{"compound": "tetragonal As1 P3 Te4 Th4", "space_group": "I-42m", "method": "DFT (LDA)", "remark": "doubtful: it includes the strain energy of another functional's geometry", "ThAsTe–ThPTe mixing energy (P4/nmm endmembers as reference) [meV per atom]": 3.141}